First-principles data

formula	space group	case	theory	remark	E<sub>surf</sub> [J/m²]
LiPaO<sub>3</sub>	R-3m, no. 166	(10-11) surface	r²SCAN+rVV10	-	1.08
BaPr<sub>3</sub>Ni<sub>4</sub>	P2/c, no. 13	(010) surface, no spin	DFT (r2SCAN)	-	0.29
ZnAl<sub>2</sub>Rh<sub>2</sub>O<sub>7</sub>	P6<sub>3</sub>mc, no. 186	(0001) surface	DFT (r2SCAN)	may be polar	1.87
AcNiGe2	I41/amd	(116) surface, no spin	DFT (r2SCAN)	-	0.97
WFeP	Pnma	(112) surface	DFT (r2SCAN)	-	1.69
RhSn<sub>2</sub>	I4/mcm, no. 140	(101) surface	DFT (r2SCAN)	-	0.83
Th<sub>4</sub>CN<sub>3</sub>	Pm-3m, no. 221	(100) surface	DFT (PBE)	-	1.07
NaHf<sub>3</sub>Pd<sub>5</sub>	I4mm, no. 107	(001) surface	r²SCAN+rVV10	-	0.68
Hf3Nb2Ga3	P63/mcm	(10-11) surface	DFT (r2SCAN)	-	2.33
Cs<sub>2</sub>Zn<sub>5</sub>O<sub>6</sub>	F222, no. 22	(113) surface	r²SCAN+rVV10	perhaps lowered by a distortion	0.52
Sr<sub>2</sub>Pd<sub>2</sub>Cd	Immm, no. 71	(010) surface	DFT (r2SCAN)	-	0.75
AcGaGe	I-4m2, no. 119	(101) surface	DFT (r2SCAN)	-	0.97
LuHfPt2	Pmmn	(001) surface	r²SCAN+rVV10	-	1.50
Nd2MgTiO6	R-3	(01-15) surface	DFT (r2SCAN)	-	1.41
BaIrGa	P4/nmm, no. 129	(001) surface	DFT (r2SCAN)	-	0.15
SnCl<sub>4</sub>	P2<sub>1</sub>/c, no. 14	(11-1) surface	r²SCAN+rVV10	-	0.22
cubic perovskite SrSiO<sub>3</sub>	-	(211) surface, another cut	r²SCAN+rVV10	-	2.29
Th<sub>2</sub>Rh	I4/mcm, no. 140	(001) surface	DFT (r2SCAN)	-	1.30
LiLa<sub>2</sub>VO<sub>6</sub>	R-3, no. 148	(0001) surface, another cut	DFT (r2SCAN)	may be polar	1.04
BiO<sub>2</sub>	Fm-3m, no. 225	(210) surface	DFT (PBE)	-	0.14
cubic ReO<sub>3</sub>	Pm-3m, no. 221	(100) surface	DFT (r2SCAN)	-	0.94
LuRh	Pm-3m, no. 221	(110) surface	DFT (PBE)	-	1.44
IrB<sub>2</sub>	C2/m, no. 12	(11-1) surface	r²SCAN+rVV10	-	1.41
AcPt<sub>2</sub>Si<sub>2</sub>	C2/m, no. 12	(10-1) surface	DFT (r2SCAN)	-	1.22